Simulation summary

HF/fluorinated Y₂O₃(111) (bixbyite, 0.5 HF per nm² adsorbed on a surface with 3.1 bridging F per nm²), 1.94 nm² surface cell by r2SCAN+rVV10 (remark: from a provisional projection) -> ICOHP_avg of unbroken back bonds to F and O (pre-modification, surface Y that bonds to 1 added F) -3.54 eV, modified-surface average ICOHP of uncleaved back bonds to fluorine and oxygen, for surface yttrium bound to 1 of the introduced fluorine atoms -3.24 eV